DFT results

Crystal & Symmetry & Case & Theory & Remark & Result & observed \\
\hline
ordered Cd0.5Mg0.5Cl2 & #12 & - & r2SCAN+D3(BJ) & - & polycrystalline shear modulus in the Voigt-Reuss-Hill approximation 12.36 GPa; E$_{VRH}$ 31.44 GPa & - \\
rhombohedral Ga$_4$NP$_3$ & R3m & - & GFN1-xTB (tight binding) & - & polycrystalline shear modulus in the Voigt-Reuss-Hill approximation 36.84 GPa; E$_{VRH}$ 94.37 GPa; second-order elastic constant C$_{11}$ 126.1 GPa; second-order elastic constant C$_{12}$ 52.22 GPa; second-order elastic constant C$_{13}$ 37.13 GPa; second-order elastic constant C$_{33}$ 140.5 GPa & - \\
tetragonal SnC$_3$ & P$\bar{4}$m2 & - & rev-vdW-DF2 & - & polycrystalline shear modulus in the Voigt-Reuss-Hill approximation 101.3 GPa; E$_{VRH}$ 258.5 GPa; second-order elastic constant C$_{11}$ 379.9 GPa; second-order elastic constant C$_{12}$ 47.16 GPa; second-order elastic constant C$_{13}$ 111.2 GPa & - \\
orthorhombic In$_3$P$_2$As & Imm2 & - & PET-OMat-S (machine-learned potential) & - & polycrystalline shear modulus in the Voigt-Reuss-Hill approximation 29.41 GPa; E$_{VRH}$ 74.70 GPa; VRH Poisson's ratio 0.270; empirical Vickers hardness estimate 4.441 GPa; aggregate compressional wave velocity V$_P$ 4.387 km/s; polycrystalline transverse sound velocity 2.463 km/s & - \\
cubic Os$_2$FeSn & Fm$\bar{3}$m & - & PET-OMat-S (machine-learned potential) & - & polycrystalline shear modulus in the Voigt-Reuss-Hill approximation 77.04 GPa; E$_{VRH}$ 207.2 GPa; second-order elastic constant C$_{11}$ 302.0 GPa; second-order elastic constant C$_{12}$ 182.3 GPa; second-order elastic constant C$_{44}$ 91.20 GPa; VRH Poisson's ratio 0.345 & - \\
Ag3Ni & Pm-3m & - & EAM (force field) & - & polycrystalline shear modulus in the Voigt-Reuss-Hill approximation 40.81 GPa; E$_{VRH}$ 109.8 GPa; second-order elastic constant C$_{11}$ 148.9 GPa; second-order elastic constant C$_{12}$ 103.1 GPa; second-order elastic constant C$_{44}$ 60.10 GPa; VRH Poisson's ratio 0.345 & - \\
trigonal Zr$_3$W$_3$Al$_2$C$_4$ & P3m1 & - & PET-OMat-S (machine-learned potential) & - & polycrystalline shear modulus in the Voigt-Reuss-Hill approximation 107.0 GPa; E$_{VRH}$ 268.6 GPa; second-order elastic constant C$_{11}$ 302.9 GPa; second-order elastic constant C$_{12}$ 102.5 GPa; second-order elastic constant C$_{13}$ 136.7 GPa; second-order elastic constant C$_{33}$ 291.8 GPa & - \\
orthorhombic SnSi$_3$C$_2$Ge$_2$ & Pmm2 & - & PET-MAD-S 1.6 (machine-learned potential) & doubtful: it relaxed to a cell whose proportions differ from the given one's by over 8% & polycrystalline shear modulus in the Voigt-Reuss-Hill approximation 59.28 GPa; E$_{VRH}$ 151.0 GPa & - \\
tetragonal CdSnN$_2$ & P$\bar{4}$m2 & in the unit cell of ZnSnN$_2$ & GGA-PBE & doubtful & polycrystalline shear modulus in the Voigt-Reuss-Hill approximation 30.80 GPa; E$_{VRH}$ 88.27 GPa; second-order elastic constant C$_{11}$ 295.9 GPa; second-order elastic constant C$_{12}$ 165.7 GPa; second-order elastic constant C$_{13}$ 210.2 GPa; second-order elastic constant C$_{33}$ 223.1 GPa & - \\
PdNiSn2 & P21/m & - & PET-OMat-S (machine-learned potential) & - & polycrystalline shear modulus in the Voigt-Reuss-Hill approximation 27.47 GPa; E$_{VRH}$ 74.63 GPa & - \\
cubic Ga$_3$BAs$_4$ & P$\bar{4}$3m & - & GFN1-xTB (tight binding) & - & polycrystalline shear modulus in the Voigt-Reuss-Hill approximation 31.99 GPa; E$_{VRH}$ 83.15 GPa; second-order elastic constant C$_{11}$ 102.8 GPa; second-order elastic constant C$_{12}$ 52.35 GPa; second-order elastic constant C$_{44}$ 37.50 GPa; VRH Poisson's ratio 0.300 & - \\
wurtzite CdTe & P63mc & - & r²SCAN & - & polycrystalline shear modulus in the Voigt-Reuss-Hill approximation 13.69 GPa; E$_{VRH}$ 36.91 GPa; second-order elastic constant C$_{11}$ 59.86 GPa; second-order elastic constant C$_{12}$ 33.37 GPa; second-order elastic constant C$_{13}$ 27.10 GPa & CdTe (F-43m): shear modulus 14.2 GPa; CdTe (zincblende, F-43m): Young's modulus 37 GPa \\
MgGeO3 & R32 & - & GGA-PBEsol & - & polycrystalline shear modulus in the Voigt-Reuss-Hill approximation 103.0 GPa; E$_{VRH}$ 260.6 GPa; second-order elastic constant C$_{11}$ 323.2 GPa; second-order elastic constant C$_{12}$ 130.8 GPa; second-order elastic constant C$_{13}$ 101.3 GPa & - \\
r-BN & R3m & - & rev-vdW-DF2 & - & polycrystalline shear modulus in the Voigt-Reuss-Hill approximation 96.54 GPa; E$_{VRH}$ 235.5 GPa; second-order elastic constant C$_{11}$ 891.7 GPa; second-order elastic constant C$_{12}$ 198.7 GPa; second-order elastic constant C$_{13}$ -0.38 GPa & BN (cubic, F-43m): shear modulus 409 GPa (isotropic average); BN (hexagonal, P63/mmc): Young's modulus 84 GPa (ceramic) \\
Ta3Nb3C2S4 & P-3m1 & - & MACE-MPA-0 (machine-learned potential) & - & polycrystalline shear modulus in the Voigt-Reuss-Hill approximation 42.37 GPa; E$_{VRH}$ 117.5 GPa; second-order elastic constant C$_{11}$ 274.3 GPa; second-order elastic constant C$_{12}$ 109.8 GPa; second-order elastic constant C$_{13}$ 130.0 GPa; second-order elastic constant C$_{33}$ 278.5 GPa & - \\
monoclinic Ga$_4$PAsSb$_2$ & Pm & - & GGA-PBE & - & polycrystalline shear modulus in the Voigt-Reuss-Hill approximation 34.89 GPa; E$_{VRH}$ 86.03 GPa; VRH Poisson's ratio 0.233; empirical Vickers hardness estimate 5.268 GPa; aggregate compressional wave velocity V$_P$ 4.463 km/s; polycrystalline transverse sound velocity 2.633 km/s & - \\
tetragonal Ba$_2$BiNbO$_6$ & P4/mmm & - & SevenNet-0 (machine-learned potential) & - & polycrystalline shear modulus in the Voigt-Reuss-Hill approximation 49.87 GPa; E$_{VRH}$ 129.8 GPa; second-order elastic constant C$_{11}$ 219.7 GPa; second-order elastic constant C$_{12}$ 65.65 GPa; second-order elastic constant C$_{13}$ 55.90 GPa; second-order elastic constant C$_{33}$ 191.3 GPa & - \\
orthorhombic MnFe$_2$Co$_2$ & Fmmm & - & MACE-MPA-0 (machine-learned potential) & doubtful: it relaxed to a cell whose proportions differ from the given one's by over 8% & polycrystalline shear modulus in the Voigt-Reuss-Hill approximation 69.51 GPa; E$_{VRH}$ 181.9 GPa; VRH Poisson's ratio 0.308; aggregate compressional wave velocity V$_P$ 5.506 km/s; polycrystalline transverse sound velocity 2.899 km/s; Debye temperature (elastic) 428.5 K & - \\
rhombohedral Sc$_3$In$_2$N$_5$ & R$\bar{3}$m & - & PET-OMat-S+D3(BJ) (machine-learned potential) & - & polycrystalline shear modulus in the Voigt-Reuss-Hill approximation 114.4 GPa; E$_{VRH}$ 285.1 GPa; second-order elastic constant C$_{11}$ 372.2 GPa; second-order elastic constant C$_{12}$ 108.2 GPa; second-order elastic constant C$_{13}$ 96.12 GPa; second-order elastic constant C$_{33}$ 339.1 GPa & - \\
trigonal Al$_3$P$_2$As & P3m1 & - & GFN1-xTB (tight binding) & - & polycrystalline shear modulus in the Voigt-Reuss-Hill approximation 34.53 GPa; E$_{VRH}$ 88.82 GPa; second-order elastic constant C$_{11}$ 123.6 GPa; second-order elastic constant C$_{12}$ 46.44 GPa; second-order elastic constant C$_{13}$ 38.01 GPa; second-order elastic constant C$_{33}$ 131.4 GPa & - \\
cubic PbTiO$_3$ & - & - & r²SCAN & - & polycrystalline shear modulus in the Voigt-Reuss-Hill approximation 103.2 GPa; E$_{VRH}$ 262.7 GPa; second-order elastic constant C$_{11}$ 320.3 GPa; second-order elastic constant C$_{12}$ 129.2 GPa; second-order elastic constant C$_{44}$ 108.6 GPa & C11 234 GPa (cubic paraelectric, 783 K), C44 62 GPa (cubic paraelectric, 783 K); PbTiO3 (P4mm): Young's modulus 81 GPa (298 K) \\
trigonal GaAlP$_2$ & P3m1 & - & GFN1-xTB (tight binding) & - & polycrystalline shear modulus in the Voigt-Reuss-Hill approximation 36.51 GPa; E$_{VRH}$ 93.00 GPa; second-order elastic constant C$_{11}$ 121.9 GPa; second-order elastic constant C$_{12}$ 48.12 GPa; second-order elastic constant C$_{13}$ 32.53 GPa; second-order elastic constant C$_{33}$ 145.8 GPa & - \\
rhombohedral SnSi$_9$ & R3m & - & MACE-MPA-0 (machine-learned potential) & - & polycrystalline shear modulus in the Voigt-Reuss-Hill approximation 39.53 GPa; E$_{VRH}$ 101.7 GPa; second-order elastic constant C$_{11}$ 137.9 GPa; second-order elastic constant C$_{12}$ 50.55 GPa; second-order elastic constant C$_{13}$ 44.72 GPa; second-order elastic constant C$_{33}$ 159.6 GPa & - \\
cubic ScPtSb & F$\bar{4}$3m & in the unit cell of ScNiSb & MACE-MPA-0 (machine-learned potential) & - & polycrystalline shear modulus in the Voigt-Reuss-Hill approximation 63.81 GPa; E$_{VRH}$ 175.3 GPa; second-order elastic constant C$_{11}$ 308.0 GPa; second-order elastic constant C$_{12}$ 192.3 GPa; second-order elastic constant C$_{44}$ 68.14 GPa; VRH Poisson's ratio 0.373 & - \\